First-principles data

We ran rev-vdW-DF2 on Ta substituting for Mo in Sr2MoO5 in C2/m (1 in 4) and found that its calculated maximum gap around the Fermi energy is 2.813 eV and its calculated ε(lowest unoccupied) − ε(highest occupied) is 0.000 eV.

When a neutral Sn vacancy (V_Sn) (site 1 of 2) in tetragonal MoPd12Sn3 in P4/mmm (32-atom cell) is calculated with r2SCAN, the average outward relaxation of the first-neighbor shell around the defect is -0.027 angstrom and the maximum displacement of a host atom from its unrelaxed position is 0.112 angstrom.